Ca3Fe4MgSn12 in P42/mmc, no. 131 was studied in r2SCAN, where its compression modulus equals 55 GPa.

CoMg2Se3 in P-3m1, no. 164 was studied in r²SCAN+rVV10, where its volume per atom equals 19.3 Å³/atom.

MgMo2O4 in Fd-3m, no. 227 was studied in r²SCAN+U, where its max. atomic moment equals 1.75 Bohr magnetons, its volume magnetization μ0M equals 0.00 T and its energetic preference for ferromagnetism over the lowest-lying alternative ordering equals -217 meV per magnetic atom.

The (001) facet of CMn6V3 in I4/mmm, no. 139 was studied in r2SCAN, where its surface energy γ equals 1.89 J/m^2.

N5Nb2SrTi in C2/m, no. 12 was studied in r2SCAN, where its heat of formation equals -1.37 eV per atom.

BCo2Si2Sm2 in C2/m, no. 12 was studied in r2SCAN, where its shear modulus of elasticity equals 70 GPa and its Young's modulus equals 172 GPa.

Cl14Mo3Ni2 in C2/m, no. 12 was studied in r²SCAN+U+rVV10, where its max. atomic moment equals 2.12 Bohr magnetons, its volume magnetization μ0M equals 0.00 T and its energetic preference for ferromagnetism over the lowest-lying alternative ordering equals -24 meV per magnetic atom.

Within r2SCAN, AuF6Y in I4/m, no. 87 is found to have a volume per atom of 13.9 Å³/atom.

Bi2O3 in R-3 was studied in r2SCAN, where its net spin moment equals 0.00 μB per atom.

Within r2SCAN, Ca4Cr6LiO26Sr6 in P-3, no. 147 is found to have a volume per atom of 14.3 Å³/atom.

The (111) facet of HfMn8Ti2Zn in Cm, no. 8 was studied in r2SCAN, where its surface energy γ equals 1.97 J/m^2.

Within r2SCAN, the (201) facet of Fe5Mn2 in P-1, no. 2 is found to have an electron work function of 4.46 eV.

Within r²SCAN+U, CoF6Mn in P-1, no. 2 is found to have a heat of formation of -2.47 eV per atom.

The (001) facet of AgInO8Se2 in C2/m, no. 12 was studied in r2SCAN, where its VBM depth below vacuum equals 6.12 eV.

Within r²SCAN+rVV10, Mo2O7Zr in P21/c, no. 14 is found to have a volume per atom of 11.9 Å³/atom.

AgCuS2Sb2Te2 in Pmn21, no. 31 was studied in vdW-DF3-opt2, where its mass density equals 5.76 g cm⁻³ and its formation energy with respect to competing phases equals 62 meV atom⁻¹.

Within r2SCAN, Fe3MoY2 in R-3m, no. 166 is found to have a max. atomic moment of 2.59 Bohr magnetons, a volume magnetization μ0M of 0.00 T, an abs((N_↑ − N_↓)/(N_↑ + N_↓)) at EF of 0.00 % and an energetic preference for ferromagnetism over the lowest-lying alternative ordering of -138 meV per magnetic atom.

InN was studied in r2SCAN, where its mass density equals 6.86 g cm⁻³ and its E_coh equals 3.69 eV per atom. Measurements on it find a density of 6.78 g/cm³ (wurtzite) and a cohesive energy of 3.86 eV per atom (heats of formation).

Within r2SCAN, MgMoO6Pt in P-1, no. 2 is found to have a calculated smallest valence-to-conduction band separation at the same k-point of 0.72 eV.

PtHfTeSe6 in P3m1 was studied in r²SCAN+rVV10, where its mass density equals 7.31 g cm⁻³, its formation energy with respect to competing phases equals 94 meV atom⁻¹ and its E_coh equals 4.08 eV per atom.

The (11-21) facet of Al3MnNi2 in P-3m1, no. 164 was studied in r2SCAN, where its surface energy γ equals 1.80 J/m^2.

Within r²SCAN+U, HfMoO4 in Pc, no. 7 is found to have a calculated smallest valence-to-conduction band separation at the same k-point of 2.75 eV.

IrO5Sr2 in Pnma, no. 62 was studied in r2SCAN, where its calculated energy gap equals 0.78 eV.

Within r2SCAN, the (10-13) facet of ordered NiSe0.25S0.75 in P-6m2, no. 187 (remark: may be polar) is found to have a surface energy γ of 0.79 J/m^2.

Hf3N2 in I4/mmm, no. 139 was studied in r2SCAN, where its heat of formation equals -1.54 eV per atom.

Within r²SCAN+rVV10, Ba4CuN3 in P21/c, no. 14 is found to have a net spin moment of 0.00 μB per atom.

Fe3HNb3 in Fd-3m, no. 227 (double counting: fixed, bands: pbesol, kelvin: 600) was studied in PBEsol+DMFT at 600 K with a fixed double counting, paramagnetic, where its DMFT gap in the paramagnetic phase equals 0.0 eV, its DMFT mass renormalization equals 1.70, its DMFT-calculated electronic heat capacity coefficient per f.u. equals 39.7 mJ/(mol K²), its largest long-lived local moment along one axis in paramagnetic DMFT equals 0.79 Bohr magnetons and its largest equal-time local moment along one axis in DMFT equals 1.98 Bohr magnetons.

Within PBEsol+DMFT at 600 K, O2Ru in P42/mnm, no. 136 (double counting: following, bands: pbesol, kelvin: 600) is found to have a percentage of magnetic-ion-derived states at the poorer edge of the DMFT gap Eg, reported as 0 if Eg is zero or set by a wide band of 0.00 %.

O5Rh2Zn in Cmcm, no. 63 was studied in r2SCAN, where its volume per atom equals 11.8 Å³/atom.

Within r2SCAN, the (122) facet of AlCo4Fe2Ge in Amm2, no. 38 is found to have a surface energy γ of 2.29 J/m^2.

Sr3Cu2Tc3O10 in P-1 was studied in r²SCAN+U, where its mass density equals 6.36 g cm⁻³ and its formation energy with respect to competing phases equals 44 meV atom⁻¹.

Al2S6TaZn in Imma, no. 74 was studied in r²SCAN+rVV10, where its mass density equals 4.40 g cm⁻³, its formation energy with respect to competing phases equals 55 meV atom⁻¹ and its E_coh equals 4.76 eV per atom.